Simulation summary

At the revTPSS level, ScBN2 in P3m1 shows a calculated band gap E_g of 1.97 eV.
According to PBE, In2GaN2As in Imm2, orthorhombic has a lowest optical phonon frequency at Γ (imaginary shown as negative) of 80.01 cm^-1.
At the PBE level, MnAu in C2/m (-1.5% biaxial strain in the (100) plane, other dimensions held) shows a magnetic moment of 0.00 μB/atom.
At the PBE level, Lu2TaNbO8 in P2 (-2.4% biaxial strain in the (010) plane) shows an average in-plane stress (tensile positive) of -8.081 GPa.